First-principles data

In<sub>3</sub>AlGa<sub>2</sub>N<sub>6</sub> (P31m, no. 157) | LDA | ΔE<sub>f</sub>: -0.57 eV atom⁻¹
MgZn<sub>3</sub>S<sub>3</sub>Te (P3m1, no. 156), I<sub>Te</sub> defect, 1-in-4 replacement | GGA-PBE (remark: doubtful: it includes the strain energy of another functional's geometry) | substitution energy: 0.94 eV
Cd6SSe5 (Cm), neutral Se vacancy (site 2 of 5), 24-atom cell | PBEsol+D3(BJ) | calculated largest spacing between adjacent energy levels near the Fermi level: 0.856 eV | calculated energy gap between occupied and unoccupied states: 0.856 eV
Cu2NI (C2) | GGA-PBEsol | lattice parameter along the a axis: 5.058 Å | b: 5.064 Å | lattice parameter c: 6.532 Å | mass density: 5.762 g/cc | mean NN distance: 2.028 Å | lattice parameter β (conventional cell): 112.6 deg
wurtzite aluminum phosphide (P6<sub>3</sub>mc, no. 186), (10-10) facet, 6.7 Å slab | MS2 | electron affinity χ: 3.79 eV
BiSbSeTe<sub>2</sub> (Cm, no. 8), (010) facet, 6.4 Å slab | PBE+D3 (remark: doubtful: it includes the strain energy of another functional's geometry) | specific surface energy: 0.65 J/m2
Ag<sub>2</sub>Se (silver selenide) (Cmcm, no. 63), (010) facet, 7.8 Å slab | GGA-PBEsol | mean NN distance: 2.502 Å | film thickness t from the outermost nuclear positions: 7.345 Å | minimum distance between any two atoms: 2.474 Å
Ni<sub>2</sub>AsBi (P-6m2, no. 187), (11-20) facet, 3.8 Å slab | PBE+rVV10L | calculated band-gap energy: 0.00 eV
ordered Ta<sub>0.5</sub>Nb<sub>0.5</sub>C (P4/mmm, no. 123) | GGA-PBEsol | electronic density of states near the Fermi level (within about 0.2 eV): 0.331 states/eV per atom | mean magnitude of the group velocity on the Fermi surface: 8.674 10⁵ m/s
CdMnTe<sub>2</sub> (P-3m1, no. 164), (11-20) facet, 6.2 Å slab | PET-OMat-S (machine-learned potential) | specific surface energy: 0.26 J/m2
WMoSeTe<sub>3</sub> (P3m1, no. 156), P<sub>Te</sub> defect (site 1 of 3), 1-in-12 replacement | rev-vdW-DF2 (remark: doubtful: the moment doesn't fit the electron count, so bands are partly filled on this k-mesh) | net μ<sub>spin</sub> per cell: 0.677 Bohr magnetons | maximum local spin moment: 0.094 Bohr magnetons
NaLiTaNbO<sub>6</sub> (R3, no. 146) | GGA-PBEsol | ΔE<sub>f</sub>: -2.68 eV atom⁻¹
AgInSn (P3m1, no. 156), (11-20) facet, 3.5 Å slab | GGA-PBEsol | calculated band-gap energy: 0.00 eV
TaVC2 (P4/mmm), (110) surface, 6.5 Å film | GGA-PBEsol (remark: doubtful: it includes the strain energy of another functional's geometry) | specific surface energy: 1.80 J/m2
Li2Sr2Mg2O5 (P-3m1), neutral O vacancy (next to 6 Sr), 33-atom cell | r²SCAN | calculated largest spacing between adjacent energy levels near the Fermi level: 2.715 eV | calculated energy gap between occupied and unoccupied states: 0.556 eV
sphalerite-type cadmium selenide, Se<sub>i</sub><sup>×</sup> defect, 32-atom supercell, Cd-rich conditions | PET-OMat-S (machine-learned potential) | E<sub>f</sub>: 2.74 eV
TiWCP (R3m, no. 160) | GGA-PBEsol | lattice parameter along the a axis: 3.134 Å | lattice parameter c: 17.56 Å
WNbSe<sub>2</sub>Te<sub>2</sub> (P3m1, no. 156) | LDA (remark: doubtful: the average over energy may be far from the value at the Fermi level itself, and can even change the other way) | electronic density of states near the Fermi level (within about 0.4 eV): 0.456 states/eV per atom
ordered Hf<sub>0.25</sub>Zr<sub>0.75</sub>N (P-3m1, no. 164), Ti<sub>Zr</sub> defect (site 1 of 3), 5.56% Ti-doped | GGA-PBEsol | electronic density of states near the Fermi level (within about 0.4 eV): 0.269 states/eV per atom
TaNb2C3 (I4/mmm), (001) surface, 13.4 Å film | GGA-PBE | electronic density of states near the Fermi level (within about 0.2 eV): 0.320 states/eV per atom
YSi2TaO8 (I-4m2), neutral Si vacancy (site 1 of 2), 36-atom cell | r²SCAN | net μ<sub>spin</sub> per cell: 4.001 Bohr magnetons | maximum local spin moment: 0.696 Bohr magnetons
Fe5Ni (Cmmm) | SevenNet-0 (machine-learned potential) | volume per atom: 11.4 Å³/atom
3R-niobium disulfide, nanosheet, 1-layer-thick film | LDA | work function: 6.28 eV
Ag3Zn2 (R-3m), Hg substituting for Zn, 1 in 14 | GGA-PBEsol (remark: doubtful: it includes the strain energy of another functional's geometry) | substitution energy: 0.00 eV